DFT results

1. Pb<sub>2</sub>TmSbO<sub>6</sub> (space group #148), conduction-band electrons: HSE06 hybrid DFT thermoelectric power at room temperature and a carrier density of 1e+18 cm⁻³ -478 μV K⁻¹, thermoelectric power at room temperature and a carrier density of 1e+19 cm⁻³ -283 μV K⁻¹, thermoelectric power at room temperature and a carrier density of 1e+20 cm⁻³ -112 μV K⁻¹, thermoelectric power at room temperature and a carrier density of 1e+21 cm⁻³ -29 μV K⁻¹
2. SrSn(PO<sub>4</sub>)<sub>2</sub> (space group #15), holes in the valence band: r²SCAN + SOC thermoelectric power at room temperature and a carrier density of 1e+18 cm⁻³ 621 μV K⁻¹, thermoelectric power at room temperature and a carrier density of 1e+19 cm⁻³ 423 μV K⁻¹, thermoelectric power at room temperature and a carrier density of 1e+20 cm⁻³ 233 μV K⁻¹, thermoelectric power at room temperature and a carrier density of 1e+21 cm⁻³ 93 μV K⁻¹
3. In3(BF4)F2 (space group Cmcm), holes: r²SCAN + SOC thermoelectric power at room temperature and a carrier density of 1e+18 cm⁻³ 573 μV K⁻¹, thermoelectric power at room temperature and a carrier density of 1e+19 cm⁻³ 375 μV K⁻¹, thermoelectric power at room temperature and a carrier density of 1e+20 cm⁻³ 183 μV K⁻¹, thermoelectric power at room temperature and a carrier density of 1e+21 cm⁻³ 42 μV K⁻¹
4. ThNI (space group P4/nmm), electrons: r²SCAN + SOC thermoelectric power at room temperature and a carrier density of 1e+18 cm⁻³ -502 μV K⁻¹, thermoelectric power at room temperature and a carrier density of 1e+19 cm⁻³ -307 μV K⁻¹, thermoelectric power at room temperature and a carrier density of 1e+20 cm⁻³ -128 μV K⁻¹, thermoelectric power at room temperature and a carrier density of 1e+21 cm⁻³ -25 μV K⁻¹
5. Ba<sub>3</sub>SrNb<sub>2</sub>O<sub>9</sub> (space group #194), holes in the valence band: HSE06 + SOC thermoelectric power at room temperature and a carrier density of 1e+18 cm⁻³ 642 μV K⁻¹, thermoelectric power at room temperature and a carrier density of 1e+19 cm⁻³ 444 μV K⁻¹, thermoelectric power at room temperature and a carrier density of 1e+20 cm⁻³ 247 μV K⁻¹, thermoelectric power at room temperature and a carrier density of 1e+21 cm⁻³ 72 μV K⁻¹
6. ordered Cd<sub>0.75</sub>Zn<sub>0.25</sub>Se (space group #215), conduction-band electrons: HSE06 + SOC thermoelectric power at room temperature and a carrier density of 1e+18 cm⁻³ -224 μV K⁻¹, thermoelectric power at room temperature and a carrier density of 1e+19 cm⁻³ -77 μV K⁻¹
7. red lead (Pb<sub>3</sub>O<sub>4</sub>), holes in the valence band: HSE06 + SOC thermoelectric power at room temperature and a carrier density of 1e+18 cm⁻³ 642 μV K⁻¹, thermoelectric power at room temperature and a carrier density of 1e+19 cm⁻³ 444 μV K⁻¹, thermoelectric power at room temperature and a carrier density of 1e+20 cm⁻³ 254 μV K⁻¹, thermoelectric power at room temperature and a carrier density of 1e+21 cm⁻³ 91 μV K⁻¹
8. PbSb2O6-type strontium metaantimonate (space group #162), conduction-band electrons: HSE06 + SOC thermoelectric power at room temperature and a carrier density of 1e+18 cm⁻³ -383 μV K⁻¹, thermoelectric power at room temperature and a carrier density of 1e+19 cm⁻³ -194 μV K⁻¹, thermoelectric power at room temperature and a carrier density of 1e+20 cm⁻³ -59 μV K⁻¹
9. CH<sub>3</sub>CsN<sub>2</sub>O (space group #19), conduction-band electrons: r²SCAN + SOC thermoelectric power at room temperature and a carrier density of 1e+18 cm⁻³ -469 μV K⁻¹, thermoelectric power at room temperature and a carrier density of 1e+19 cm⁻³ -275 μV K⁻¹, thermoelectric power at room temperature and a carrier density of 1e+20 cm⁻³ -110 μV K⁻¹, thermoelectric power at room temperature and a carrier density of 1e+21 cm⁻³ -38 μV K⁻¹
10. Cs3GeF7 (space group P4/mbm), holes: r²SCAN + SOC thermoelectric power at room temperature and a carrier density of 1e+18 cm⁻³ 799 μV K⁻¹, thermoelectric power at room temperature and a carrier density of 1e+19 cm⁻³ 600 μV K⁻¹, thermoelectric power at room temperature and a carrier density of 1e+20 cm⁻³ 402 μV K⁻¹, thermoelectric power at room temperature and a carrier density of 1e+21 cm⁻³ 200 μV K⁻¹
11. orthorhombic antiperovskite Ba<sub>3</sub>GeO, conduction-band electrons: r²SCAN + SOC (remark: The undoped crystal's own electrons and holes change the coefficient by 10 μV/K or more up to 10¹⁸ per cm³ at 600 K and up to 10¹⁹ at 900 K, and the second set's often at heavier doping and lower temperature too. Those values hang on the gap, and on giving electrons and holes the same relaxation time. r2SCAN usually makes a gap too narrow. HSE06 gives these bands a gap of 0.57 eV) thermoelectric power at room temperature and a carrier density of 1e+18 cm⁻³ -409 μV K⁻¹, thermoelectric power at room temperature and a carrier density of 1e+19 cm⁻³ -220 μV K⁻¹, thermoelectric power at room temperature and a carrier density of 1e+20 cm⁻³ -86 μV K⁻¹, thermoelectric power at room temperature and a carrier density of 1e+21 cm⁻³ -40 μV K⁻¹
12. ordered Sr<sub>0.75</sub>Ca<sub>0.25</sub>F<sub>2</sub> (space group #139), conduction-band electrons: HSE06 + SOC thermoelectric power at room temperature and a carrier density of 1e+18 cm⁻³ -413 μV K⁻¹, thermoelectric power at room temperature and a carrier density of 1e+19 cm⁻³ -222 μV K⁻¹, thermoelectric power at room temperature and a carrier density of 1e+20 cm⁻³ -73 μV K⁻¹
13. BaGa(BO<sub>3</sub>)F<sub>2</sub> (space group #176), conduction-band electrons: HSE06 + SOC thermoelectric power at room temperature and a carrier density of 1e+18 cm⁻³ -399 μV K⁻¹, thermoelectric power at room temperature and a carrier density of 1e+19 cm⁻³ -208 μV K⁻¹, thermoelectric power at room temperature and a carrier density of 1e+20 cm⁻³ -64 μV K⁻¹
14. AgCu<sub>2</sub>NbSe<sub>4</sub> (space group #111), conduction-band electrons: r²SCAN + SOC thermoelectric power at room temperature and a carrier density of 1e+18 cm⁻³ -514 μV K⁻¹, thermoelectric power at room temperature and a carrier density of 1e+19 cm⁻³ -318 μV K⁻¹, thermoelectric power at room temperature and a carrier density of 1e+20 cm⁻³ -145 μV K⁻¹, thermoelectric power at room temperature and a carrier density of 1e+21 cm⁻³ -70 μV K⁻¹
15. scheelite-type barium tungstate, conduction-band electrons: r²SCAN + SOC thermoelectric power at room temperature and a carrier density of 1e+18 cm⁻³ -706 μV K⁻¹, thermoelectric power at room temperature and a carrier density of 1e+19 cm⁻³ -508 μV K⁻¹, thermoelectric power at room temperature and a carrier density of 1e+20 cm⁻³ -315 μV K⁻¹, thermoelectric power at room temperature and a carrier density of 1e+21 cm⁻³ -148 μV K⁻¹
16. Sr<sub>2</sub>Sb<sub>2</sub>O<sub>2</sub>Se<sub>3</sub> (space group #12), holes in the valence band: r²SCAN + SOC (remark: The undoped crystal's own electrons and holes change the coefficient by 10 μV/K or more up to 10¹⁸ per cm³ at 900 K, and the second set's often at heavier doping and lower temperature too. Those values hang on the gap, and on giving electrons and holes the same relaxation time. r2SCAN usually makes a gap too narrow. HSE06 gives these bands a gap of 1.12 eV) thermoelectric power at room temperature and a carrier density of 1e+18 cm⁻³ 407 μV K⁻¹, thermoelectric power at room temperature and a carrier density of 1e+19 cm⁻³ 216 μV K⁻¹, thermoelectric power at room temperature and a carrier density of 1e+20 cm⁻³ 82 μV K⁻¹, thermoelectric power at room temperature and a carrier density of 1e+21 cm⁻³ 32 μV K⁻¹
17. tungsten trioxide (space group #193), holes in the valence band: HSE06 + SOC thermoelectric power at room temperature and a carrier density of 1e+18 cm⁻³ 717 μV K⁻¹, thermoelectric power at room temperature and a carrier density of 1e+19 cm⁻³ 519 μV K⁻¹, thermoelectric power at room temperature and a carrier density of 1e+20 cm⁻³ 321 μV K⁻¹, thermoelectric power at room temperature and a carrier density of 1e+21 cm⁻³ 129 μV K⁻¹
18. BaZnBi<sub>2</sub> (space group #139), conduction-band electrons: r²SCAN + SOC (remark: The undoped crystal's own electrons and holes change the coefficient by 10 μV/K or more up to 10²⁰ per cm³ at 300 K, up to 10²¹ at 600 K and up to 10²¹ at 900 K, and the second set's often at heavier doping and lower temperature too. Those values, of which some even have their sign reversed, hang on the overlap, and on giving electrons and holes the same relaxation time. r2SCAN can close a real gap. HSE06 gives these bands no gap) thermoelectric power at room temperature and a carrier density of 1e+18 cm⁻³ 31 μV K⁻¹, thermoelectric power at room temperature and a carrier density of 1e+19 cm⁻³ 30 μV K⁻¹, thermoelectric power at room temperature and a carrier density of 1e+20 cm⁻³ 16 μV K⁻¹, thermoelectric power at room temperature and a carrier density of 1e+21 cm⁻³ -61 μV K⁻¹
19. Al<sub>2</sub>BiAs (space group #122), holes in the valence band: HSE06 + SOC thermoelectric power at room temperature and a carrier density of 1e+18 cm⁻³ 403 μV K⁻¹, thermoelectric power at room temperature and a carrier density of 1e+19 cm⁻³ 228 μV K⁻¹, thermoelectric power at room temperature and a carrier density of 1e+20 cm⁻³ 102 μV K⁻¹, thermoelectric power at room temperature and a carrier density of 1e+21 cm⁻³ 32 μV K⁻¹
20. ordered Cd<sub>0.875</sub>Zn<sub>0.125</sub>Te (space group #216), holes in the valence band: r²SCAN + SOC (remark: The undoped crystal's own electrons and holes change the coefficient by 10 μV/K or more up to 10¹⁸ per cm³ at 900 K, and the second set's often at heavier doping and lower temperature too. Those values hang on the gap, and on giving electrons and holes the same relaxation time. r2SCAN usually makes a gap too narrow. HSE06 gives these bands a gap of 1.32 eV) thermoelectric power at room temperature and a carrier density of 1e+18 cm⁻³ 474 μV K⁻¹, thermoelectric power at room temperature and a carrier density of 1e+19 cm⁻³ 279 μV K⁻¹, thermoelectric power at room temperature and a carrier density of 1e+20 cm⁻³ 111 μV K⁻¹, thermoelectric power at room temperature and a carrier density of 1e+21 cm⁻³ 29 μV K⁻¹
21. cubic barium zirconate (space group #221), conduction-band electrons: r²SCAN + SOC thermoelectric power at room temperature and a carrier density of 1e+18 cm⁻³ -522 μV K⁻¹, thermoelectric power at room temperature and a carrier density of 1e+19 cm⁻³ -327 μV K⁻¹, thermoelectric power at room temperature and a carrier density of 1e+20 cm⁻³ -156 μV K⁻¹, thermoelectric power at room temperature and a carrier density of 1e+21 cm⁻³ -51 μV K⁻¹
22. AuOF (space group #148), holes in the valence band: r²SCAN + SOC (remark: The holes are so heavy that they may hop rather than move in bands, which the calculation assumes) thermoelectric power at room temperature and a carrier density of 1e+18 cm⁻³ 734 μV K⁻¹, thermoelectric power at room temperature and a carrier density of 1e+19 cm⁻³ 535 μV K⁻¹, thermoelectric power at room temperature and a carrier density of 1e+20 cm⁻³ 338 μV K⁻¹, thermoelectric power at room temperature and a carrier density of 1e+21 cm⁻³ 145 μV K⁻¹
23. Ba<sub>3</sub>Al<sub>2</sub>P<sub>4</sub> (space group #15), holes in the valence band: HSE06 + SOC thermoelectric power at room temperature and a carrier density of 1e+18 cm⁻³ 479 μV K⁻¹, thermoelectric power at room temperature and a carrier density of 1e+19 cm⁻³ 285 μV K⁻¹, thermoelectric power at room temperature and a carrier density of 1e+20 cm⁻³ 123 μV K⁻¹, thermoelectric power at room temperature and a carrier density of 1e+21 cm⁻³ 43 μV K⁻¹
24. Ga<sub>4</sub>SnO<sub>7</sub> (space group #31), holes in the valence band: r²SCAN + SOC thermoelectric power at room temperature and a carrier density of 1e+18 cm⁻³ 645 μV K⁻¹, thermoelectric power at room temperature and a carrier density of 1e+19 cm⁻³ 448 μV K⁻¹, thermoelectric power at room temperature and a carrier density of 1e+20 cm⁻³ 261 μV K⁻¹, thermoelectric power at room temperature and a carrier density of 1e+21 cm⁻³ 129 μV K⁻¹